Mg2LaPt2 (space group P4/mmm), neutral Mg vacancy, 30-atom cell, from the pure elements by PET-OMat-S (machine-learned potential) -> formation enthalpy 1.2 eV